Computed values

At the HSE06 level, cadmium selenide (P4<sub>2</sub>/mnm, #136) shows a theoretical VBM–CBM gap of 1.68 eV. As measured, CdSe (P63mc) has a band gap of 1.7 eV (bulk). According to r2SCAN, the (11-20) La2 Pd1 Pt1 surface (R-3m, #166) (4.2 Å thick) has a mean nearest-neighbor separation of 2.809 Å, a separation of the film's two opposite outermost atomic planes of 2.111 Å and a shortest nearest-neighbor distance of 2.798 Å. At the r2SCAN level, the Pt<sub>Sn</sub> defect in stannite-type Cu<sub>2</sub>HgSnSe<sub>4</sub> (1/4 substitution) shows a lattice parameter a of 5.848 Å, a mean dopant-site bond length (CN = 4) of 2.430 Å and a per-atom volume change ΔV/V<sub>0</sub> of -1.851 %. According to TM, Bi1 C4 Ga4 Ta7 (P-6m2, #187) (middle dopant pair) (remark: doubtful: it includes the strain energy of another functional's geometry) has a pair association energy (negative favors association) of -0.633 eV. At the r2SCAN-L level, Cr8 Ru1 (I4/mmm, #139) shows an electronic density of states near the Fermi level (within about 0.2 eV) of 0.957 states/eV per atom. According to HSE06, Al2 Ga1 P3 (C2/m, #12) has a theoretical VBM–CBM gap of 0.00 eV. At the PET-OMAD-S (machine-learned potential) level, the (110) surface of Sc8C2N3 (C2/m) (11.0 Å film) shows a surface energy per unit area of 1.32 J/m^2. At the r2SCAN level, As2 B5 N3 (Cm, #8) shows a lattice parameter a of 9.544 Å, a lattice parameter b of 2.905 Å, a lattice constant c of 7.157 Å and a lattice angle β of the conventional cell of 119.2 degrees. At the r2SCAN level, the Se<sub>i</sub>[0] defect in La1 Se1 Sn1 (I4/mmm, #139) (30-atom supercell, referenced to the pure elements) (remark: doubtful) shows a ΔE<sub>f</sub> of -0.48 eV. At the r2SCAN level, the (10-10) Au7 Cu2 surface (P-62m, #189) (13.3 Å thick) shows an electronic density of states near the Fermi level (within about 0.2 eV) of 0.259 states/eV per atom. According to PBEsol, the (11-20) Cs2 Hg1 K2 Sb2 surface (R-3m, #166) (15.2 Å thick) has a theoretical smallest direct gap of 0.638 eV. According to r2SCAN, the (10-10) Ni1 Rh2 Zn3 surface (P-3m1, #164) (7.2 Å thick) has a WF of 4.63 eV. According to HSE06, the (110) Co2 Ga4 Zr3 surface (C2/m, #12) (14.9 Å thick) has an electronic density of states near the Fermi level (within about 0.2 eV) of 0.379 states/eV per atom. At the PBEsol+SOC level, the (110) surface of WCo3Al2 (P4/mmm) (3.9 Å film) shows an electronic density of states near the Fermi level (within about 0.2 eV) of 1.024 states/eV per atom, a highest spin moment of any atom of 1.301 μ_B and a maximum absolute site-resolved orbital moment m<sub>orb</sub> of 0.140 μ_B. According to r2SCAN+D3(BJ)-ATM, the (010) Nb1 Ta4 Ti2 surface (P-1, #2) (18.3 Å thick) has a surface energy per unit area of 2.82 J/m^2. According to N12, the Vac<sub>Br</sub>[0] defect (next to 3 Fr and 3 Rb) in Br3 Fr1 Rb2 (P-3m1, #164) (24-atom host supercell) has a theoretical largest gap near E<sub>F</sub> of 3.498 eV and a theoretical HOMO-LUMO gap of 0.000 eV.